Calculated properties

Cu2HfSc (space group P4/mmm) / DFT-LDA / minimum optical phonon frequency ω_min at the Γ point (imaginary modes negative) 117.8 cm^-1
VC (space group P-6m2), +2% biaxial strain in the (0001) plane / DFT (PBEsol) / minimum optical phonon frequency ω_min at the Γ point (imaginary modes negative) 498.8 cm^-1
zinc-blende InP (space group F-43m), -3% uniaxial strain along [110], other dimensions held / PET-OMat-S (machine-learned potential) / minimum optical phonon frequency ω_min at the Γ point (imaginary modes negative) 292.8 cm^-1
tetragonal CsO2 (space group I4/mmm) / r2SCAN meta-GGA / minimum optical phonon frequency ω_min at the Γ point (imaginary modes negative) 135.5 cm^-1
V2MoRu (space group Fm-3m), at 4.5 GPa / DFT (PBEsol) / minimum optical phonon frequency ω_min at the Γ point (imaginary modes negative) 210.1 cm^-1
Br2PPb2Rb (space group P-6m2), -2% biaxial strain in the (0001) plane / RPBE / minimum optical phonon frequency ω_min at the Γ point (imaginary modes negative) 34.97 cm^-1
Bi2Te3 (space group R-3m), -1.6% biaxial strain in the (0001) plane / GFN1-xTB (tight binding) / minimum optical phonon frequency ω_min at the Γ point (imaginary modes negative) 45.22 cm^-1
Mg2O3Zn (space group Immm) / DFT (PBE) / minimum optical phonon frequency ω_min at the Γ point (imaginary modes negative) 146.6 cm^-1 / mean electronic dielectric constant ε∞ 3.812
Li2CdSiS4 (space group I-4), -3% uniaxial strain along [001], other dimensions held / DFT (PBE) / minimum optical phonon frequency ω_min at the Γ point (imaginary modes negative) 86.15 cm^-1 / mean electronic dielectric constant ε∞ 4.670
CaO6PbSn2 (space group Pmm2) / SevenNet-l3i5 (machine-learned potential) / minimum optical phonon frequency ω_min at the Γ point (imaginary modes negative) 15.30 cm^-1
CuAu-I ordered As2GaIn (space group P-4m2), +3% uniaxial strain along [110] / PET-OMat-S (machine-learned potential) / minimum optical phonon frequency ω_min at the Γ point (imaginary modes negative) 57.28 cm^-1
Al3InP4 (space group P-43m), +1% uniaxial strain along [001] / PET-OMAD-S (machine-learned potential) / minimum optical phonon frequency ω_min at the Γ point (imaginary modes negative) 83.02 cm^-1
β-ClCu, -3% biaxial strain in the (0001) plane / DFT-LDA / minimum optical phonon frequency ω_min at the Γ point (imaginary modes negative) 33.64 cm^-1
2H-Se2W, +1% biaxial strain in the (0001) plane / DFT-LDA / minimum optical phonon frequency ω_min at the Γ point (imaginary modes negative) 24.59 cm^-1
YH2 (space group Fm-3m), on the lattice of LaH2 / PET-OMAD-S (machine-learned potential) / minimum optical phonon frequency ω_min at the Γ point (imaginary modes negative) 650.5 cm^-1
GaInMg2O5 (space group P63/mmc) / SevenNet-l3i5 (machine-learned potential) / minimum optical phonon frequency ω_min at the Γ point (imaginary modes negative) 45.05 cm^-1
MoIrSi (space group F-43m), on the lattice of MoCoSi / DFT (PBE) / minimum optical phonon frequency ω_min at the Γ point (imaginary modes negative) 320.0 cm^-1
HgMgSe2 (space group R3m), +1.6% biaxial strain in the (0001) plane / MACE-MPA-0 (machine-learned potential) / minimum optical phonon frequency ω_min at the Γ point (imaginary modes negative) 38.10 cm^-1
TiO2 (space group P3221) / MACE-MPA-0 (machine-learned potential) / minimum optical phonon frequency ω_min at the Γ point (imaginary modes negative) 74.80 cm^-1
Al2GaN5Sc2 (space group C2/m) / PET-MAD-S 1.6+D3(BJ) (machine-learned potential) / minimum optical phonon frequency ω_min at the Γ point (imaginary modes negative) 113.8 cm^-1
BaLaTi2O6 (space group Fm-3m) / DFT-LDA / minimum optical phonon frequency ω_min at the Γ point (imaginary modes negative) -109.0 cm^-1
CuPt-ordered AsIn2Sb (space group R3m) / PET-MAD-S 1.6 (machine-learned potential) / minimum optical phonon frequency ω_min at the Γ point (imaginary modes negative) 38.70 cm^-1
B3GaN2P2 (space group P3m1) / PET-OMat-S (machine-learned potential) / minimum optical phonon frequency ω_min at the Γ point (imaginary modes negative) 135.7 cm^-1
GeSi3 (space group C2), -3% biaxial strain in the (001) plane / DFT (PBEsol) / minimum optical phonon frequency ω_min at the Γ point (imaginary modes negative) 79.87 cm^-1
CoHf2 (space group Fm-3m) / DFT (PBEsol) / minimum optical phonon frequency ω_min at the Γ point (imaginary modes negative) 159.7 cm^-1
CuAu-ordered AgInSe2 (space group P-4m2), -1.5% biaxial strain in the (110) plane / DFT-LDA / minimum optical phonon frequency ω_min at the Γ point (imaginary modes negative) 29.11 cm^-1
Ga5PAs4 (space group I-4m2) / GFN1-xTB (tight binding) / minimum optical phonon frequency ω_min at the Γ point (imaginary modes negative) 51.51 cm^-1
Ge2Pt2Th (space group I4/mmm) / PET-OMat-S (machine-learned potential) / minimum optical phonon frequency ω_min at the Γ point (imaginary modes negative) -53.18 cm^-1
Al3AsPSb (space group P3m1), at 4 GPa / DFT (PBE) / minimum optical phonon frequency ω_min at the Γ point (imaginary modes negative) 49.76 cm^-1
AlAs6Ga4In (space group Cm), +3.6% biaxial strain in the (001) plane / MACE-MPA-0 (machine-learned potential) / minimum optical phonon frequency ω_min at the Γ point (imaginary modes negative) 55.01 cm^-1
C3Si2Sn3 (space group P3m1) / SevenNet-l3i5 (machine-learned potential) / minimum optical phonon frequency ω_min at the Γ point (imaginary modes negative) 17.13 cm^-1
Sc2CoSiAs4 (space group P-6m2) / PET-OMat-S (machine-learned potential) / minimum optical phonon frequency ω_min at the Γ point (imaginary modes negative) -146.8 cm^-1